First-principles data

compound & space group & case & theory & remark & result \\
\hline
non-crystalline In-Zn oxide of metal composition In:Zn = 1:2 & - & O atom (neighbours In at 2.15 Å (which has 4 O), In at 2.17 Å (5 O), In at 2.23 Å (4 O); 4.99 Å from the defect) with the most spin in its sphere at an O vacancy (charge +1; the missing O was bonded to 2 In and 2 Zn; nearest metals Zn at 2.1 Å, Zn at 2.2 Å, In at 2.3 Å, In at 2.6 Å and Zn at 3.3 Å) & LAK on r2SCAN geometries & not checked against measurements; a learned potential made the glass; it may ionize in a larger cell; this form is never the stable one in HSE06 & isotropic ¹⁷O hyperfine constant a_iso -123 MHz; smallest-magnitude principal value of the ¹⁷O hyperfine tensor -99.0 MHz; oxygen-17 principal hyperfine parameter A of intermediate magnitude -99.0 MHz; ¹⁷O hyperfine tensor eigenvalue of greatest magnitude -171 MHz \\
OH adsorbed on the bare (111) facet of Ir & - & molecular adsorption, coverage 0.98 nm⁻² & vdW-DF2 & the same calculation in r2SCAN+rVV10 missed its lab check & E_slab+ads − E_slab − E_ads,free -2.39 eV \\
tantalum nitride (TaN) & P-6m2, no. 187 & oxygen trapped by the nitrogen vacancy, O with 6 Ta and 8 N neighbors & RPBE on rescaled r2SCAN geometries & not checked against measurements & binding energy of interstitial oxygen to the vacancy excluding ZPE (positive for attraction) 5.36 eV; vacancy trap binding energy for the oxygen interstitial (attraction positive, r2SCAN ZPVE included) 5.41 eV \\
clean Mo(110) vs. a-Si3N4 bearing 4.3 NH2/nm² and 4.3 NH/nm² & - & initial uptake of MoCl5 after the inhibitor 3-hexyne (100 Pa; a layer with a one-molecule gap in each cell wherever it stays), partial pressure of the precursor: 10 Pa & transition-state theory on r2SCAN+rVV10 (no better than guessing on published processes) & this method missed its lab check on sticking probabilities; first steps on ideal surfaces, not a film's selectivity; one patch of a glass that a learned potential made; the slab has a lower form; this approach missed its lab check on selectivity; uptake on Mo(110) may be too high; uptake on Si3N4 may be too high & log10 of the ratio of the uptake rate on Mo(110) to that on Si3N4 at 250 °C 0.0; log10 of the ratio of the uptake rate on Mo(110) to that on Si3N4 at 400 °C 0.1; log10 of the ratio of the uptake rate on Mo(110) to that on Si3N4 at 550 °C 0.5 \\